Simulation summary

Within DD-PBE0 on HSE06 geometries, B on a lattice site paired with Se on a lattice site (B_Si–Se_Si) in diamond cubic elemental silicon (#227) (charge 0, spin 1/2, about Cs symmetry, nucleus: Se with 1 B at 2.38 Å and 3 Si at 2.51 to 2.54 Å, part of the defect, 2.53 Å from the atom with the most spin) (remark: probably depends on the cell's size; the isotropic part lacks core polarization) is found to have an isotropic ⁷⁷Se hyperfine coupling a of 1462 MHz and an axial ⁷⁷Se hyperfine coupling b (A∥ = a + 2b) of 1.84 MHz.
Se on the Si site (Se_Si) in zinc blende Si0.5Ge0.5 (an ordered alloy, charge +1, spin 1/2, about Td symmetry, nucleus: Se with 4 Ge at 2.59 to 2.60 Å, part of the defect, 2.59 Å from the atom with the most spin) was studied in DD-PBE0 on HSE06 geometries (remark: the isotropic part lacks core polarization), where its isotropic ⁷⁷Se hyperfine coupling a equals 1916 MHz and its axial ⁷⁷Se hyperfine coupling b (A∥ = a + 2b) equals 0.00 MHz.
Within PBEsol on HSE06 geometries, Se on O's site in monoclinic ZrO2 (P21/c) (charge -1, spin 1/2, on the O site with 3 Zr at a mean 2.09 Å, about C1 symmetry, nucleus: Se with 4 Zr at 2.48 to 2.96 Å and 3 O at 2.68 to 2.79 Å, part of the defect, 2.49 Å from the atom with the most spin) (remark: the isotropic part lacks core polarization; in a test radical the isotropic part was over 25% off the all-electron value) is found to have an isotropic ⁷⁷Se hyperfine coupling a of -14.9 MHz and an axial ⁷⁷Se hyperfine coupling b (A∥ = a + 2b) of -1.36 MHz.